Calculated properties

RPBE ΔSCF on r2SCAN+rVV10 geometries predicts that a surface Co atom (bonded to H and 7 Si; 0.5 Å below the adsorbate-free surface's top heavy atom) beside reacted SiH3(NEt2) (split into C4H12NSi (on Co and Si) and H (on Co and Si)) on bare CoSi2(111), ending in a Si-Co-Si trilayer (coverage 0.91 per nm²) (remark: its lab check passed, but had no case like this; other products may be lower) has a Co 2p3/2 binding energy shift relative to the substrate peak of -0.09 eV.

RPBE ΔSCF on r2SCAN+rVV10 geometries gives a surface Co atom (bonded to 9 Co, and to Cl of the adsorbate; level with the adsorbate-free surface's top heavy atom; one of 6 alike) beside reacted Si(nPr)Cl3 (split into C3H7ClSi (on Co) and 2 × Cl (on Co)) on bare Co(0001) slab (coverage = 1.19/nm2) (remark: its lab check passed, but had no case like this; other products may be lower; about the mean of a spin-split line) a Co 2p3/2 binding energy shift relative to the substrate peak of -0.22 eV.